In3Ga2Sb5 (space group R3m) (-1% biaxial strain in the (0001) plane) was studied in PBEsol, where its density of electronic states g(E) within roughly 0.2 eV on either side of the Fermi level equals 0.032 states/eV per atom, its energy relative to the unstrained structure equals 1.963 meV/atom and its ⟨σ∥⟩ (tension positive) equals -0.966 GPa.
Within PBE, Mg2Ni3Ga (space group R-3m) (+4.5% uniaxial strain along [1-100]) is found to have a density of electronic states g(E) within roughly 0.2 eV on either side of the Fermi level of 0.467 states/eV per atom.